Simulation summary

| compound | space group | case | method | remark | substitution energy [eV] |
|---|---|---|---|---|---|
| Hf2V3Pt | No. 166 | Pd incorporated on the Pt sublattice (Pd_Pt), 1 in 4 | r2SCAN+rVV10 | - | 1.45 |
| Na2Al2SSe3 | No. 5 | Br incorporated on the S sublattice (Br_S), 1 in 6 | r2SCAN | doubtful | 2.30 |
| orthorhombic CdSnO3 | - | Ga incorporated on the Sn sublattice (Ga_Sn), 1 in 8 | HSE06 | - | 2.31 |
| AgHg2TlS4 | I-42m | Sb substituting for Hg, 1 in 8 | r2SCAN+rVV10 | - | 1.22 |
| ScZr9In2 | No. 123 | Sn incorporated on the In sublattice (Sn_In), 1 in 4 | MACE-MPA-0 (machine-learned potential) | - | -0.50 |
| CdS | Cm | P substituting for S (site 4 of 6), 1 in 24 | r2SCAN | - | 2.59 |
| BaBiO3 | No. 146 | Se incorporated on the Bi sublattice (Se_Bi) (site 2 of 2), 1 in 8 | WC | doubtful: it includes the strain energy of another functional's geometry | 2.71 |
| SiC | No. 156 | Cl incorporated on the C sublattice (Cl_C) (site 2 of 5), 1 in 20 | r2SCAN+D3(BJ)-ATM | doubtful: the cell, or its vacuum, may be too small for this result | 4.73 |
| GeSi2C3 | No. 8 | B incorporated on the Si sublattice (B_Si) (3-fold site), 1 in 12 | PBEsol | - | 0.96 |
| Al8C3N4 | No. 166 | Mn incorporated on the Al sublattice (Mn_Al) (next to 1 C and 3 N), 1 in 24 | PBEsol | - | 2.76 |
| Nb3S4 | No. 176 | O incorporated on the S sublattice (O_S) (6-fold site), 1 in 16 | HSE06 | doubtful: it includes the strain energy of another functional's geometry | -0.13 |
| RuIrCu2Al8 | No. 89 | Zn incorporated on the Cu sublattice (Zn_Cu) (next to 8 Al and 2 Ru), 1 in 8 | r2SCAN+rVV10 | - | 0.43 |